Simulation summary

C at the Σ13 (431)[-111] symmetric tilt grain boundary in bcc Mo, substituting on the most compressed Mo site, one solute atom per 1.01 nm²
functional: r²SCAN
remark: this method missed its lab check
energy of the segregated solute minus that of the solute on an interstitial site in bulk Mo: -0.30 eV